Calculated properties

Crystal; Space group; Functional; Hole mass (harmonic mean over directions) [m_e]; Energy of mixing from Sr2Ag2AsPO8 and Sr2Au2AsPO8 in the Amm2 structure [meV/atom]
Sr2AgAuAsPO8; Amm2; mBEEF; 1.840; 8.976